An O atom (bonded to 2 In and 1 Ga; 3.05 Å from the defect) at an O vacancy holding one H (charge +1; as H on metal; the missing O was bonded to 1 In, 1 Ga and 1 Zn; nearest metals In at 2.1 Å, Zn at 2.4 Å, Ga at 3.3 Å, In at 3.5 Å and Zn at 3.7 Å) in low-density amorphous InGaZnO4 (5.24 g/cm³) was studied in DFT-r2SCAN (remark: not checked against measurements; a learned potential made the glass; includes a lasting rearrangement of the glass; without the cell's charged background, about 0.2 eV higher per unit of positive charge; with the core hole its sign may differ), where its O 1s binding energy shift without final-state effects, relative to the O average in the defect-free film equals 0.01 eV and its initial-state O 1s core-level binding energy shift relative to the same atom in the defect-free structure equals 0.11 eV.